Al5As4Sb (R3m), (11-20) surface, 4.1 Å film
functional: revPBE+D3(BJ)
electron affinity: 3.73 eV